Simulation summary

Formula & Space group & Theory & Work function Φ [eV] \\
\hline
Cs2Pt3Pb5(0001) surface & R-3m & GGA-PBE & 1.43 \\